Simulation summary

titanium tantalum niobium carbide (TiTa2NbC4) (P4mm) by PET-OMAD-S (machine-learned potential) -> volume per atom 10.7 Å3/atom
yttrium scandium indium nitride (Y3Sc2InN6) (Cmmm), (010) surface plane, 14.2 Å film by GAM -> conduction band minimum below the vacuum level 3.10 eV
niobium boride (NbB2) (P-3m1) by SG4 -> average DOS within approximately ±0.4 eV of the Fermi level 0.347 states/eV per atom
Ga7P2As5 (I-4m2) by DFT (LDA) -> calculated maximum bandgap in the neighbourhood of the Fermi energy 0.645 eV, calculated E_gap (HOMO-LUMO) 0.645 eV
Na2SO3 (P-3), neutral oxygen vacancy defect, 36-atom cell, from the pure elements by mBEEF (remark: doubtful: it includes the strain energy of another functional's geometry) -> formation enthalpy 4.30 eV
intermetallic TaCuZn2 (Cmmm) by DFT-HSE06 -> volume per atom 14.5 Å3/atom
intermetallic YPtSn (P-62m) by SOGGA -> average DOS within approximately ±0.2 eV of the Fermi level 0.327 states/eV per atom
intermetallic BaMgAu (P31m), neutral native magnesium interstitial, 27-atom cell by DFT-HSE06 -> average DOS within approximately ±0.4 eV of the Fermi level 0.527 states/eV per atom
CdHg2Te3 (Pm) by DFT-r2SCAN -> a-axis lattice constant 8.044 Å, lattice parameter b 4.648 Å, c-axis length 11.38 Å
intermetallic Hf3PtCu2Zn3 (P-62m) by DFT-r2SCAN -> average DOS within approximately ±0.4 eV of the Fermi level 0.649 states/eV per atom
hafnium copper phosphide (Hf4CuP) (P4/mcc), (101) surface plane, 6.0 Å film by DFT-HSE06 (remark: doubtful: it includes the strain energy of another functional's geometry) -> surface energy σ 1.94 J/m²
intermetallic Sc3Au2Ga4 (C2/m), (001) surface plane, 21.9 Å film by DFT-HSE06 (remark: doubtful: it includes the strain energy of another functional's geometry) -> surface energy σ 1.13 J/m²